Simulation summary

Calculations on the reaction O-H* + Hf(OtBu)4 → O-Hf(OtBu)3* + tBuOH (Hf(OtBu)4 = tetrakis(tert-butoxo)hafnium) at a full inhibitor layer of butylphosphonic acid (bound by BuPO3H2 + OH* → PC4H10O3* + H2O; 3.4 per nm²), less one molecule per cell, on amorphous SiO2 film surface with an areal OH density of 4.1/nm² (1.45 nm² surface unit cell) with ωB97M-V//r2SCAN+rVV10 (remark: not checked against measurements; from a constrained structure, not a true saddle; one patch of a glass that a learned potential made; the slab has a lower form) yield a transition-state energy (relative to the separated reactants) of 0.21 eV and an activation barrier (from the adsorbed state) of 1.76 eV.